a-SiO2 with a surface OH coverage of 4.1 per nm², reaction [C5H7O2]* + MoF6 → F* + [C5H7O2]MoF5* at a full inhibitor layer of acetylacetone (enol) (bound by Hacac → C5H7O2* + H*; 0.7 per nm²), simulation cell cross-section 1.45 nm² | r²SCAN+rVV10 (remark: an unconfirmed saddle; one patch of a glass that a learned potential made; the slab has a lower form) | Bader charge of the reacting Si atom at the transition state: 3.37 e | Bader charge of the reacting O atom at the transition state: -1.16 e | Bader charge of the reacting Mo atom at the transition state: 3.14 e | Bader charge of the reacting F atom at the transition state: -0.82 e